{"compound": "Mg3Rh2PtIn3", "space_group": "P-62m", "method": "r2SCAN", "atomic volume [A^3/atom]": 17.7}
{"compound": "Ca₃LaO₆Rh", "space_group": "R-3c", "method": "r2SCAN", "occupation n_2p per O atom": 5.1, "barycentre of the filled part of the O 2p band referenced to the valence band edge Ev [eV]": -3.11}
{"compound": "C₂₆H₂₄Cl₆N₂O₂Pt", "space_group": "P-1", "method": "r2SCAN+rVV10", "electron DOS effective mass [mₑ]": 6.0, "NC (300 K) [cm^-3]": 3.7e+20, "energy separation between the two lowest conduction bands [eV]": 0.07, "effective hole mass [mₑ]": 9.4, "hole DOS mass mdh [mₑ]": 9.7, "effective density of states for holes at T = 300 K [cm^-3]": 7.6e+20}
{"compound": "Ag₂Ca₄N", "space_group": "I4₁/amd", "method": "r2SCAN", "ε2 at 3 eV excluding the intraband (Drude) term": 4.9, "ε2 at 5 eV excluding the intraband (Drude) term": 3.7}
{"compound": "Al₄CuNi₂", "space_group": "R-3m", "method": "r2SCAN", "single-crystal elastic constant C11 [GPa]": 252, "single-crystal elastic constant C12 [GPa]": 109, "single-crystal elastic constant C13 [GPa]": 72.7, "single-crystal elastic constant C33 [GPa]": 253, "single-crystal elastic constant C44 [GPa]": 60.7, "single-crystal elastic constant C14 [GPa]": -26.4}
{"compound": "VPd6Al", "space_group": "P4/mmm", "method": "r2SCAN", "B0 [GPa]": 185}
{"compound": "SrO2", "space_group": "P42/mnm", "method": "r2SCAN", "⟨V_Bader⟩(Sr) [Å³]": 16.7, "⟨V_Bader⟩(O) [Å³]": 14.5}
{"compound": "LaP₃Rh₅", "space_group": "Cmcm", "method": "r2SCAN", "occupation n_3p per P atom": 3.4, "occupied P 3p band center relative to the Fermi level [eV]": -5.00}
{"compound": "Cr₂Te₄Ti", "space_group": "Cm", "method": "r2SCAN", "maximum ρλ over the transport axes [×10⁻¹⁶ Ω m²]": 112, "spin polarization of the current [%]": 100}
{"compound": "S₈Ti₄V", "space_group": "R-3m", "method": "r2SCAN", "single-crystal elastic constant C11 [GPa]": 159, "single-crystal elastic constant C12 [GPa]": 33.3, "single-crystal elastic constant C13 [GPa]": 28.1, "single-crystal elastic constant C33 [GPa]": 86.9, "single-crystal elastic constant C44 [GPa]": 38.9, "single-crystal elastic constant C14 [GPa]": -7.5}
{"compound": "Er₄Ga₁₂Ni", "space_group": "Im-3m", "method": "r2SCAN", "atomic volume [A^3/atom]": 17.8}
{"compound": "BiMg2MnO6", "space_group": "Cmcm", "method": "r2SCAN+U", "calculated band-gap energy [eV]": 2.11}
{"compound": "Ca₂Ge₄NiRh", "space_group": "Amm2", "method": "r2SCAN", "ε2 at 3 eV excluding the intraband (Drude) term": 12, "ε2 at 5 eV excluding the intraband (Drude) term": 8.8}
{"compound": "Cs₂V₂O₆·H₂O", "space_group": "Pbcm", "method": "r2SCAN", "electron DOS effective mass [mₑ]": 12, "NC (300 K) [cm^-3]": 1.1e+21, "energy separation between the two lowest conduction bands [eV]": 0.00, "effective hole mass [mₑ]": 15, "hole DOS mass mdh [mₑ]": 14, "effective density of states for holes at T = 300 K [cm^-3]": 1.3e+21}
{"compound": "AsC₂GaHf₄", "space_group": "P-6m2", "method": "r2SCAN", "CIE L*": 72, "a* coordinate in CIELAB color space": 2, "yellowness (b*)": 4, "chroma (C*ab)": 4}
{"compound": "BaCu₂Mg₅", "space_group": "Immm", "method": "r2SCAN", "atomic volume [A^3/atom]": 23.7}